Calculated properties

Formula, Symmetry, System, Method, Remark, Result
ScRuP, P-62m, -1% biaxial strain in the (0001) plane, PET-OMAD-S (machine-learned potential), -, E_strain 2.681 meV/atom; average in-plane stress (tensile positive) -3.043 GPa
tetragonal Ba2 O6 Pb1 Sn1, P4/mmm, biaxially strained by +0.5% in the (001) plane, DFT (r2SCAN), doubtful, D(E) averaged from about 0.2 eV below to about 0.2 eV above E_F 0.027 states/eV per atom
orthorhombic Nb2 Ru9 Ta1, Cmmm, -, DFT (r2SCAN), -, D(E) averaged from about 0.4 eV below to about 0.4 eV above E_F 1.081 states/eV per atom
W2In2GaC, Amm2, -, MACE-MPA-0 (machine-learned potential), -, atomic volume 17.9 A^3/atom